Task: estimate the harmonic transition-state theory on optB88-vdW//rev-vdW-DF2 result for *Mo(CH2CHCHCH2)2 + *O → *Mo(CH2CHCHCH2)(CH2CHCCH2) + *OH on Mo(110) (remark: the same calculation in rev-vdW-DF2 missed its lab check on barriers; the barrier may be far too high, as the path may not begin at the reactant's lowest pose).
Answer: log10 of the forward rate constant in s⁻¹ (200 °C, per site at unit coverages) -4.4, log10 of the forward rate constant in s⁻¹ (300 °C, per site at unit coverages) -1.3, log10 of the forward rate constant in s⁻¹ (400 °C, per site at unit coverages) 0.9 and log10 of the backward rate constant in s⁻¹ (300 °C, per site at unit coverages) 6.3